In-Zn-O in the amorphous phase (In:Zn at. ratio 1:2), 24 In atoms, defect-free, quenched sample 1 / r2SCAN (remark: such values missed their lab check, which had only other elements; a learned potential made the glass) / mean absolute C_Q(¹¹⁵In) (all sites): 205 MHz / magnitude of the ¹¹⁵In quadrupole coupling constant C_Q averaged over the 13 atoms with 5 O nearest neighbors: 210 MHz / magnitude of the ¹¹⁵In quadrupole coupling constant C_Q averaged over the 11 atoms with 6 O nearest neighbors: 198 MHz
α-cristobalite SiO2(101) terminated by 4.9 non-geminal single silanol groups per nm², reaction O-Hf(NEt2)3* + H → O-Hf(NEt2)2(NEtCHMe)* + H2 (hydrogen abstraction by a radical; following O-H* + Hf(NEt2)4 → O-Hf(NEt2)3* + HNEt2; the grafted Hf is bonded to one O and one OH of the surface), 1.63 nm² cell / r2SCAN+rVV10 (remark: not checked against measurements; no saddle was found) / Ea (relative to the path's starting point): 0.00 eV / overall energy barrier including desorption (largest rise from any state to a later one): 0.05 eV
gaseous ScOCl, name: chlorooxoscandium / binary-encounter-Bethe (BEB) theory on Hartree-Fock orbitals with an ωB97M-V threshold (remark: not checked against measurements; Hartree-Fock's electronic state may differ from DFT's) / Maxwellian-averaged ionization rate coefficient at an electron temperature of 2 eV: 2.2e-16 m³/s / Maxwellian-averaged ionization rate coefficient at an electron temperature of 3 eV: 1.9e-15 m³/s / Maxwellian-averaged ionization rate coefficient at an electron temperature of 5 eV: 1.3e-14 m³/s / Maxwellian-averaged ionization rate coefficient at an electron temperature of 10 eV: 6.3e-14 m³/s
an O vacancy in amorphous InGaZnO4 (cooled at 270 K/ps), mean over O sites bonded to 1 Ga + 3 Zn / r2SCAN (remark: a learned potential made the glass; not checked against measurements) / energy relative to the average O site, charge +2: -0.15 eV
Ir_W in a-W2C, mean over sites / r2SCAN (remark: not checked against measurements; a learned potential made the glass) / E_sub (vs. bulk Ir and bulk W): 0.25 eV
conversion of the ring species cyclo[C(CH2CH3)(SiCl)CHCHCHCH]* to cyclo[C(CH2CH3)(Si)CHCHCHCH]* with release of Cl* onto Ni/Si-terminated NiSi(111) / rev-vdW-DF2 (remark: not checked against measurements; the surface itself rearranges) / energy of reaction with all species adsorbed separately: -0.47 eV
amorphous Al2O3 with 7.2 OH per nm², reaction C8H17S* + H* → OctSH at a full inhibitor layer of 1-octanethiol (bound by OctSH + OH* → C8H17S* + H2O; 4.5 per nm²), 1.11 nm² cell / transition-state theory on rev-vdW-DF2//r2SCAN+rVV10 (remark: r2SCAN+rVV10 missed its lab check on layers' densities and losses; one patch of a glass that a learned potential made; the loss may only thin the layer; the saddle may be that of another motion; the slab has a lower form) / base-10 logarithm of the per-site net rate in s⁻¹ at 150 °C, assuming no competing reactions: -0.1 / base-10 logarithm of the per-site net rate in s⁻¹ at 250 °C, assuming no competing reactions: 2.6 / base-10 logarithm of the per-site net rate in s⁻¹ at 350 °C, assuming no competing reactions: 4.3 / base-10 logarithm of the per-site net rate in s⁻¹ at 450 °C, assuming no competing reactions: 5.6
rutile TiO2 in P42/mnm, Cu on Ti's site, charge +2, spin 5/2, about C1 symmetry, nucleus: O with 1 Cu at 1.97 Å and 2 Ti at 2.13 to 2.16 Å, 1.97 Å from the atom with the most spin, mean of 3 alike / r2SCAN on HSE06 geometries (remark: a lower, rearranged state exists) / quadrupolar coupling constant χ of oxygen-17: -11.6 MHz / atomic spin population (Voronoi partitioning): 0.958 electrons